Calculated properties

antipolar orthorhombic (Pbca) Hf0.5Zr0.5O2 with Sc on 12.5% of the cation sites and compensating vacancies on 3.12% of the O sites, clamped to the polar phase's (111) plane at 0% biaxial strain, in its own lowest orientation, one quasi-random Hf14Zr14Sc4O62 cell | r2SCAN+rVV10 | average AIM (Bader) charge of Sc 2.12 e | average AIM (Bader) charge of Hf 2.72 e | average AIM (Bader) charge of Zr 2.68 e | average AIM (Bader) charge of O -1.36 e